Simulation summary

Calculations on ZrMnPt6 [P4/mmm] with r²SCAN yield a formation enthalpy of -0.83 eV/atom.

With r²SCAN, we obtain for Hf3Sb [I-4] (no spin) a formation enthalpy of -0.44 eV/atom.

Calculations on Sc2MgO [R-3m, No. 166] with GGA-PBEsol yield a formation enthalpy of -1.55 eV/atom.

With r2SCAN+rVV10, we obtain for BaHf(PO4)2 [C2/m] a formation enthalpy of -3.14 eV/atom.

Calculations on Hf7ZrO16 [Fm-3m, No. 225] with r2SCAN0 yield a formation enthalpy of -3.81 eV/atom.

With r²SCAN, we obtain for TiNiIr2 [P4/mmm, No. 123] a formation enthalpy of -0.68 eV/atom.

Calculations on Ni2Cu3Ga8 [Cmmm, No. 65] with r²SCAN yield a formation enthalpy of -0.20 eV/atom.

Calculations on SrCa2BN3 [P4/mmm, No. 123] with r²SCAN yield a formation enthalpy of -1.17 eV/atom.

Calculations on La16SnSi23O72 [Cm] with r²SCAN yield a formation enthalpy of -3.30 eV/atom.

Calculations on ZrMnGe [Pnma, No. 62] with r²SCAN yield a formation enthalpy of -0.71 eV/atom.

Calculations on Sn2Te5 [C2/m] with r²SCAN yield a formation enthalpy of -0.10 eV/atom.

Calculations on In2AlSb3 [I-4m2, No. 119] with r²SCAN yield a formation enthalpy of -0.25 eV/atom.

Calculations on BaLu2O4 [Cmcm] with r²SCAN yield a formation enthalpy of -3.53 eV/atom.

Calculations on Mn3CoSi4 [R3, No. 146] with r2SCAN+rVV10 yield a formation enthalpy of -0.37 eV/atom.

Calculations on MgIn2N2 [R-3m, No. 166] with HSE yield a formation enthalpy of -0.19 eV/atom.

Calculations on Ti4C3 [C2/m] with GGA-PBEsol yield a formation enthalpy of -0.79 eV/atom.

With r²SCAN, we obtain for RuGe63 [P-43m, No. 215] a formation enthalpy of 0.02 eV/atom.

Calculations on ScRuAl [P4/nmm, No. 129] with r²SCAN yield a formation enthalpy of -0.63 eV/atom.

Calculations on C15 CaPd2 with r²SCAN yield a formation enthalpy of -0.72 eV/atom.

With HSEsol, we obtain for Cd2OTe [I-42d, No. 122] a formation enthalpy of -0.70 eV/atom.

Calculations on CuSn15Te16 [R3m] with r2SCAN+rVV10 yield a formation enthalpy of -0.26 eV/atom.

With optB86b-vdW, we obtain for HgP2 [P63/mmc] a formation enthalpy of 0.02 eV/atom.

With r2SCANh, we obtain for Mg16SeS15 [I-43m] a formation enthalpy of -1.66 eV/atom.

With r²SCAN, we obtain for BaMg6Zn2 [P4/mmm, No. 123] a formation enthalpy of -0.10 eV/atom.

With r²SCAN, we obtain for Hf24CrGe15 [Imm2, No. 44] a formation enthalpy of -0.69 eV/atom.

With r²SCAN, we obtain for UHfN2 [I4_1/amd, No. 141] a formation enthalpy of -1.66 eV/atom.

Calculations on Co2RuSn2 [Pmma, No. 51] with r²SCAN yield a formation enthalpy of 0.12 eV/atom.

With r²SCAN, we obtain for ZrTaB4 [P6/mmm, No. 191] a formation enthalpy of -0.89 eV/atom.

With r²SCAN, we obtain for BaPd4B [Pnma, No. 62] a formation enthalpy of -0.52 eV/atom.

With r²SCAN, we obtain for Hf12Sn3TaO32 [C2, No. 5] a formation enthalpy of -3.34 eV/atom.

Calculations on BaLaAlO4 [P2_12_12_1, No. 19] with r²SCAN yield a formation enthalpy of -3.43 eV/atom.

With r²SCAN, we obtain for TaFeB [P-62m, No. 189] a formation enthalpy of -0.57 eV/atom.